Rh_Al in sapphire (aluminum(III) oxide) (-2 charge state, S = 1, near-C3 symmetry) was studied in r2SCAN on HSE06 geometries, where its integrated spin density summed over all Al sites equals 0.00 electrons, its integrated spin density summed over all O sites equals 0.39 electrons and its integrated spin density summed over all Rh sites equals 1.60 electrons.